Calculated properties

[HSE06] Ni₂PdPtFe₂ (P4/mmm, No. 123) (remark: doubtful: it relaxed to a cell whose proportions differ from the given one's by over 8%): bulk modulus = 179 GPa
[MACE-MPA-0 (machine-learned potential)] TiMoCo4Ag2 (P-4m2): bulk modulus = 161 GPa
[PET-OMat-S (machine-learned potential)] La2Te3 (Fddd): bulk modulus = 25 GPa
[r2SCAN] OsKO₃ (Pm-3m, No. 221): bulk modulus = 219 GPa
[MACE-MPA-0 (machine-learned potential)] Al₃CoPt₂ (P4/mmm, No. 123): bulk modulus = 205 GPa
[PET-OMAD-S (machine-learned potential)] ZnLaCd₄ (Pmma, No. 51): bulk modulus = 60 GPa
[PET-MAD-S 1.6 (machine-learned potential)] Ta4Ti3 (P6/mmm) (remark: doubtful: the cell is unstable against strain in DFT): bulk modulus = 139 GPa
[PBEsol] Sr5Bi2OSe (P4/mmm): bulk modulus = 42 GPa
[PBEsol] YSr₂O₃ (P-3m1, No. 164), P-3m1 order with 17% unlike pairs: bulk modulus = 111 GPa
[MACE-MPA-0 (machine-learned potential)] BaPb3O4 (P-62c): bulk modulus = 23 GPa
[SevenNet-l3i5 (machine-learned potential)] AuRh₈ (I4/mmm, No. 139): bulk modulus = 244 GPa
[PBEsol] PbMgKCs (Amm2, No. 38): bulk modulus = 12 GPa
[PET-MAD-S 1.6+D3(BJ) (machine-learned potential)] HgCaBaP₂ (P1, No. 1), P1 order with 64% unlike pairs: bulk modulus = 45 GPa
[PBEsol] Sr₄SeTe₃ (Cmmm, No. 65): bulk modulus = 38 GPa
[HSE06] AgNiTi₄ (P4/mmm, No. 123): bulk modulus = 134 GPa
[HSE06] Ta4InC2As (P-6m2): bulk modulus = 207 GPa